When the largely disordered Ca3Ir/a-ZrO2 interface, with 4.5 O/nm² at the interface is calculated with r2SCAN with HSE06 band edges (remark: a learned potential made the glass; doubtful), the p-SBH is 4.389 eV.

We ran r2SCAN with HSE06 band edges on the largely disordered MoY/a-ZrO2 interface, with 2 O/nm² at the interface (remark: a learned potential made the glass; doubtful) and found that its p-SBH is 4.40 eV.

We ran r2SCAN with HSE06 band edges on the largely disordered Al3Mg/a-ZrO2 interface, with 7 O/nm² at the interface (remark: a learned potential made the glass; doubtful) and found that its p-SBH is 4.499 eV.

When the crystalline ZrN/a-HfSiO4 interface, with 7 O/nm² at the interface is calculated with r2SCAN with HSE06 band edges (remark: a learned potential made the glass; doubtful), the p-SBH is 4.016 eV.

When W3Co on amorphous HfSiO4 is calculated with r2SCAN with HSE06 band edges (remark: a learned potential made the glass; doubtful), the p-SBH is 4.547 eV.

When crystalline OsPt on amorphous HfO2 is calculated with r2SCAN with HSE06 band edges (remark: a learned potential made the glass; doubtful), the p-SBH is 2.839 eV.

We ran r2SCAN with hybrid band edges on the 4H-SiC–a-Si0.7Ca0.3O1.7 interface (remark: a learned potential made the glass) and found that its valence band discontinuity (hole barrier) is 2.509 eV.

We ran r2SCAN with HSE06 band edges on the crystalline Zr3NbC4/a-Al2O3 interface, with 2 O/nm² at the interface (remark: a learned potential made the glass; doubtful) and found that its p-SBH is 4.651 eV.

When the largely disordered Y3Ru/a-HfO2 interface is calculated with r2SCAN with HSE06 band edges (remark: a learned potential made the glass; doubtful), the p-SBH is 4.69 eV.

When the crystalline MoW/a-Al2O3 interface, with 4.5 O/nm² at the interface is calculated with r2SCAN with HSE06 band edges (remark: a learned potential made the glass; doubtful), the p-SBH is 3.763 eV.

We ran r2SCAN with HSE06 band edges on the largely disordered PbW/a-ZrO2 interface, with 2 O/nm² at the interface (remark: a learned potential made the glass; doubtful) and found that its p-SBH is 3.713 eV.

We ran r2SCAN with hybrid band edges on the 4H-SiC–a-Zn0.9Ga0.1O1.05 interface (remark: a learned potential made the glass) and found that its valence band discontinuity (hole barrier) is 1.793 eV.

When the largely disordered Y/a-Al2O3 interface, with 4.5 O/nm² at the interface is calculated with r2SCAN with HSE06 band edges (remark: a learned potential made the glass; doubtful), the p-SBH is 5.17 eV.

When amorphous SiZrO4 on 4H-SiC is calculated with r2SCAN with hybrid band edges (remark: a learned potential made the glass), the valence band discontinuity (hole barrier) is 2.905 eV.

We ran r2SCAN+rVV10 with HSE06 band edges on P-6m2 MoC(10-11) on P4/nmm BiOF(001) (remark: this method failed a lab check: a barrier's change between two metals on one substrate) and found that its p-SBH is 4.09 eV.

When the crystalline NbTaN2/a-ZrO2 interface, with 7 O/nm² at the interface is calculated with r2SCAN with HSE06 band edges (remark: a learned potential made the glass; doubtful), the p-SBH is 2.752 eV.

When the crystalline Nb3Al/a-Al2O3 interface is calculated with r2SCAN with HSE06 band edges (remark: a learned potential made the glass; doubtful), the p-SBH is 4.551 eV.

We ran r2SCAN with HSE06 band edges on the crystalline TaZrC2/a-HfO2 interface (remark: a learned potential made the glass; doubtful) and found that its p-SBH is 4.108 eV.

When the 4H-SiC–a-Al0.8Zr0.2O1.6 interface is calculated with r2SCAN with hybrid band edges (remark: a learned potential made the glass), the valence band discontinuity (hole barrier) is 2.557 eV.

We ran r2SCAN with HSE06 band edges on the Zn3Sn/a-ZrO2 interface (remark: a learned potential made the glass; doubtful) and found that its p-SBH is 3.775 eV.

When the 4H-SiC–a-Al0.8Sc0.2O1.5 interface is calculated with r2SCAN with hybrid band edges (remark: a learned potential made the glass), the valence band discontinuity (hole barrier) is 2.63 eV.

When the crystalline MoNbC2/a-HfO2 interface, with 7 O/nm² at the interface is calculated with r2SCAN with HSE06 band edges (remark: a learned potential made the glass; doubtful), the p-SBH is 3.354 eV.

When the crystalline Zr3TaN4/a-HfO2 interface, with 4.5 O/nm² at the interface is calculated with r2SCAN with HSE06 band edges (remark: a learned potential made the glass; doubtful), the p-SBH is 3.563 eV.

We ran r2SCAN with HSE06 band edges on the AlMo/a-ZrO2 interface (remark: a learned potential made the glass; doubtful) and found that its p-SBH is 4.138 eV.